Calculated properties

DFT (r2SCAN) predicts that rhombohedral La2Rh (#166) has a volume per atom of 32.2 Å³/atom.